LaScO3 [P3m1] / PBEsol / energy of formation -3.42 eV per atom
SiSb [P63/mmc] / PBEsol / energy of formation 0.30 eV per atom